Calculated properties

compound & space group & case & method & remark & ΔE vs. Cmmm order [meV/atom] \\
\hline
Fe-Co-Pt compound FeCo$_{2}$Pt$_{5}$ & #38 & - & PET-OMat-S (machine-learned potential) & - & -12.48 \\
ordered Ta$_{1.5}$Nb$_{1.5}$W$_{2}$Mo$_{2}$ & #38 & Amm2 site ordering, fraction of unlike pairs = 67% & hybrid DFT (HSE06) & doubtful: it includes the strain energy of another functional's geometry & -0.052 \\
gallium tantalum oxide (GaTaO$_{4}$) & #113 & - & DFT (PBEsol) & - & 7.613 \\
scandium bismuth selenide (Sc$_{4}$Bi$_{3}$Se) & #221 & Immm site ordering, fraction of unlike pairs = 50% & MS-B86bl & doubtful: it includes the strain energy of another functional's geometry & 12.58 \\
yttrium tantalum bismuth oxide (YTaBi$_{2}$O$_{8}$) & #44 & - & DFT (r2SCAN) & doubtful: the cells may differ in a second way, such as a distortion that only some of them made, so their differences needn't come from the stated change & -21.65 \\
zinc platinum oxide (Zn$_{2}$PtO$_{4}$) & #74 & Imma site ordering, fraction of unlike pairs = 46% & SevenNet-0 (machine-learned potential) & - & 138.6 \\
Ca$_{2}$SiTe$_{4}$ & #74 & Imma site ordering, fraction of unlike pairs = 62% & DFT-LDA & doubtful: it includes the strain energy of another functional's geometry & 140.0 \\
ordered Cs$_{0.5}$Rb$_{0.5}$F$_{2}$ & #12 & - & PET-MAD-S 1.6 (machine-learned potential) & - & -8.313 \\
manganese iridium oxide (Mn$_{2}$IrO$_{4}$) & #74 & Imma site ordering, fraction of unlike pairs = 62% & DFT-LDA & not the ground state; doubtful: it includes the strain energy of another functional's geometry & 104.0 \\
calcium tin bismuth oxide (CaSnBi$_{2}$O$_{8}$) & #44 & - & hybrid DFT (HSE06) & doubtful: it includes the strain energy of another functional's geometry & 45.04 \\
V-Ir-Rh compound V$_{3}$IrRh & #63 & - & optPBE-vdW & doubtful: it includes the strain energy of another functional's geometry & -0.374 \\
ordered Ba$_{0.75}$Ca$_{0.25}$Te$_{0.5}$Se$_{0.5}$ & #44 & - & AM05 & doubtful: it includes the strain energy of another functional's geometry & -25.71 \\
BS$_{2}$SeY$_{4}$ & #74 & Imma site ordering, fraction of unlike pairs = 62% & N12 & doubtful: it includes the strain energy of another functional's geometry & 92.85 \\
HfTiPd4 & P4/mmm & - & RPA@r2SCAN & doubtful: it includes the strain energy of another functional's geometry & 8.969 \\
Mn-Fe-Co compound MnFeCo$_{6}$ & #139 & - & hybrid DFT (HSE06) & doubtful: it includes the strain energy of another functional's geometry & -23.94 \\
C$_{2}$NOZr$_{4}$ & #2 & - & BEEF-vdW & doubtful: it includes the strain energy of another functional's geometry & -11.54 \\
nickel niobium oxide (NiNb$_{2}$O$_{6}$) & #113 & - & MACE-MPA-0 (machine-learned potential) & - & -10.14 \\
ordered PbS$_{0.25}$Se$_{0.25}$Te$_{0.5}$ & #74 & Imma site ordering, fraction of unlike pairs = 46% & DFT (PBEsol) & - & -44.46 \\
lead cadmium tin telluride (Pb$_{2}$CdSnTe$_{4}$) & #2 & - & DFT (r2SCAN) & - & -7.087 \\
Ni-Ru-Al compound NiRuAl$_{3}$ & #63 & - & hybrid DFT (HSE06) & doubtful: it includes the strain energy of another functional's geometry & 27.67 \\
ordered Mg$_{0.25}$Cd$_{0.75}$O & #65 & ordered variant in Immm & r2SCAN0 & doubtful: it includes the strain energy of another functional's geometry & 0.012 \\
ordered SrNi$_{2}$Mg$_{1.5}$Zn$_{1.5}$ & #191 & - & hybrid DFT (HSE06) & doubtful: it includes the strain energy of another functional's geometry & 9.991 \\
Hf-Ti-Zn-Al compound HfTi$_{2}$Zn$_{2}$Al$_{2}$ & #8 & Cm site ordering, fraction of unlike pairs = 50% & hybrid DFT (HSE06) & doubtful: it includes the strain energy of another functional's geometry & 0.222 \\
ordered Ba$_{0.25}$Ca$_{0.75}$S & #65 & ordered variant in Imma & vdW-DF3-opt2 & doubtful: it includes the strain energy of another functional's geometry & -0.014 \\